formula	case	functional	remark	result
a-InZnO (In:Zn = 1:5)	O atom (bonded to 4 Zn; 3.30 Å from the defect) at interstitial H (charge +1; as a hydroxyl; nearest metals Zn at 2.3 Å, Zn at 2.4 Å, Zn at 2.6 Å, Zn at 2.7 Å and Zn at 2.8 Å)	r²SCAN	such values missed their lab check; a learned potential made the glass; includes a lasting rearrangement of the glass	nuclear quadrupole coupling constant C_Q of ¹⁷O -2.22 MHz; quadrupole asymmetry parameter η 0.36
2H-AlN	Cr atom occupying an Al lattice site, charge -2, spin 5/2, about C3v symmetry, nucleus: Al with 4 N at 1.82 to 1.91 Å, 3.16 Å from the atom with the most spin, mean of 3 alike	r2SCAN on HSE06 geometries	the isotropic part lacks core polarization	a_iso(²⁷Al) 3.45 MHz; axial part b of the aluminum-27 hyperfine interaction (A∥ = A_iso + 2b) 0.49 MHz
bare (010) facet of the β polymorph of Ga2O3	ordered monolayer of the thiol C8H18S (R-SH → RS* + H*, R = octyl, H* on a surface anion), packing density 2.91 molecules/nm², 2 per supercell	rev-vdW-DF2	-	number of tail bonds in the gauche conformation 0 per cell; average number of molecule–surface bonds 1.5 per molecule; average length of the bonds between the molecule's sulfur and surface gallium 2.33 angstrom
H_O in a-InTaO (In:Ta = 5:1)	-	HSE	a learned potential made the glass; not checked against measurements; in r2SCAN it would probably ionise first at some sites	standard deviation of the minimum single-jump activation energy across sites (H hopping among metals, charge +1) 0.54 eV; standard deviation over sites of the lowest single-hop barrier, charge +1, from H on metal to a hydroxyl 0.25 eV
Mo_i in amorphous La2Si2O7	in charge state 0, mean value across supercells	HSE06 on r2SCAN geometries	not checked against measurements; a learned potential made the glass	energy barrier to migrate 10 Å from the most stable site 2.72 eV
one Mo atom on free-standing monolayer 1T-SnS2 with one S vacancy in the upper face	-	RPBE on r2SCAN+rVV10 geometries	not checked against measurements; a trap on the path costs more to leave; from below, a trap on the path costs more to leave	through-layer migration barrier for an atom landing on the upper face, relative to its landing site 1.14 eV; crossing barrier from the lower face to the upper face, with the landed adatom as initial state 1.52 eV
gaseous trimethylaluminium (AlMe3)	C atom (bonded to 3 H and Al; one of 3 alike), free molecule	CCSD(T) with a fixed core hole on r2SCAN+rVV10 geometries	its lab check passed, but lacked some of these elements	C 1s BE shift from C with 4 bonded H neighbors in CH4 vapor -1.41 eV
GaN(10-10), with one NH2 on each top Ga and one H on each top N	C atom (in CO; bonded to O, and to N and Ga of the surface) of reacted CO (turned into CH2NO (with NH2 from the slab, on Ga)), coverage 1.01 per nm²	r2SCAN on r2SCAN+rVV10 geometries	other products may be lower; less sure, as electrons probably drifted into a level that the hole pulls down	Bader atomic charge q(C) in the core-hole final state, hole charge counted 0.22 e; screening electrons gained by the adsorbate with the core hole (Bader count, which overstates charge transfer) 1.17